First-principles data

Q: What does r2SCAN meta-GGA give for Ni3 Sc1 (101) (Pmc21)?
A: The surface energy is 2.1 J/m2.

Q: What does r2SCAN meta-GGA give for Li2MgHfZrN4 (P2/c)?
A: The computed band gap is 1.8 eV.

Q: What does r2SCAN meta-GGA give for Ge2 Lu1 (Cmmm)?
A: The formation energy is -0.6 eV/atom.

Task: estimate the r2SCAN meta-GGA result for Co5 Ir9 Mn2 (P-6m2).
Answer: bulk modulus 256 GPa